Computed values

Calculations on Hg₂GeTe₄ (space group I4̄) with G₀W₀@r2SCAN (with r2SCAN's spin-orbit coupling added) yield a calculated least direct gap by G0W0 with spin-orbit coupling of 0.60 eV and a calculated excess of the least direct gap over the band gap by G0W0 with spin-orbit coupling of 0.00 eV.